Simulation summary

[HSE06 ΔSCF on r²SCAN geometries] non-crystalline InGaZnO₄ formed by cooling at 270 kelvin per picosecond, metal with a share of the trapped electrons at an O vacancy holding one H (charge -1; with two electrons trapped on metals) (remark: not checked against measurements; a learned potential made the glass; most sites may ionize in a larger cell; some sites aren't minima in HSE06; most sites include a lasting rearrangement of the glass; most sites are probably less stable than at charge +1): site-to-site variation (1σ) in the In 3d core-level shift across the 25 sites where the atom in question is In = 0.43 eV